Simulation summary

otherwise H-covered AlN(0001)-2×2 with N adatoms, reaction OH* + H* → H2O(g) (recombinative desorption) at an adatom and the nearest rest atom (N-H and Al-OH), 1.00 nm² cell by r2SCAN+rVV10 (remark: the saddle may be that of another motion) => d(H–O) at the TS (bond formed) 0.98 Å, TS bond length of the N–H bond that is cleaved 2.75 Å, TS bond length of the Al–O bond that is cleaved 1.95 Å, lower-bound estimate of the transition structure's imaginary frequency 160 cm^-1